formula; symmetry; functional; remark; total energy with respect to the R3c structure [meV per atom]
LiO3Ta; P4/mbm, tetragonal; rev-vdW-DF2; doubtful: it includes the strain energy of another functional's geometry; 90.59